Simulation summary

When O bound to the Ni vacancy in Ni3 Si1 (#221) (O next to 1 Si and 2 Ni, including the vacancy's formation, O taken from O2 gas, removed Ni referred to the pure element) is calculated with PBEsol on rescaled r²SCAN geometries (remark: not checked against measurements), the energy of solution ΔE_sol (ZPE not included) is 1.27 eV and the energy of solution corrected for zero-point vibrations using r2SCAN frequencies is 1.30 eV.

We ran r²SCAN+rVV10 on r²SCAN geometries on low-density a-SiO2 with one extra In atom (charge +1, Fermi level at mid-gap, mean over cells' lowest sites) (remark: not checked against measurements; the glass is a bond-switching model) and found that its dissolution energy relative to bulk In is 0.44 eV and its dissolution energy with respect to a free In atom is -2.21 eV.

When one oxygen atom captured by a single vacancy in Ag (#225) (O next to 4 Ag, including the vacancy's formation, O taken from O2 gas) is calculated with r²SCAN (remark: not checked against measurements), the energy of solution ΔE_sol (ZPE not included) is 0.47 eV and the heat of solution with zero-point correction is 0.46 eV.

When indium interstitial in hydrogenated SiCN glass, 39 at.% hydrogen (charge +3, Fermi level at mid-gap, mean over cells' lowest sites) is calculated with PBEsol on r²SCAN geometries (remark: not checked against measurements; the glass is a bond-switching model), the dissolution energy relative to bulk In is 6.23 eV and the dissolution energy with respect to a free In atom is 3.51 eV.

We ran PBEsol on r²SCAN geometries on Al on N's site in WN (Pm-3m) (rich limits set by the pure elements or spontaneous vacancies, ignoring other compounds) (remark: not checked against measurements) and found that its solution energy of Al under W-rich conditions, relative to bulk Al is 0.24 eV and its solution energy of Al under N-rich conditions, relative to bulk Al is 1.34 eV.

When one Kr atom in low-k organosilicate glass (SiCOH) with a 1:3 CH3:Si ratio (Si30C10O55H30 supercell) (at one cell's lowest site, centred 3.23 Å from the nearest atom of the undisturbed glass, closest contact Kr to H 3.25 Å) is calculated with r²SCAN on r²SCAN+rVV10 geometries (remark: not checked against measurements; the glass is a bond-switching model), the solution energy (relative to the free gas, negative if bound) is -0.09 eV.

When one H2O molecule in organosilicate glass (SiCOH) with CH3/Si = 1 (Si22C22O33H66 model) (at one cell's lowest site, centred 2.72 Å from the nearest atom of the undisturbed glass, closest contact H to O 2.14 Å) is calculated with PBE0-D3(BJ) on r²SCAN+rVV10 geometries (remark: not checked against measurements; the glass is a bond-switching model), the solution energy (relative to the free gas, negative if bound) is -0.50 eV.

We ran RPBE on rescaled r²SCAN geometries on interstitial I in TiN (Fm-3m) (most stable site, I takes a site of N and pushes that atom out, I next to 6 Ti and 13 N, host N displaced off the lattice sites, I taken from I2 gas) (remark: not checked against measurements; the small cell strains the interstitial, raising its energy) and found that its energy of solution ΔE_sol (ZPE not included) is 14.11 eV and its energy of solution corrected for zero-point vibrations using r2SCAN frequencies is 14.15 eV.